Crystal  Symmetry  Theory  Remark  Spin polarization near EF [%]
Mo2InGaO6  Pm  PBEsol  doubtful  42.12
L12 NiPt3  Pm-3m  vdW-DF-C09  doubtful  -43.85